| Formula | Space group | Functional | Calculated band-gap energy [eV] |
|---|---|---|---|
| Gd3GaO | Pm-3m | r²SCAN | 0.00 |
| GaCdAgTe₃ | C222₁ | G0W0 with spin-orbit coupling | 1.12 |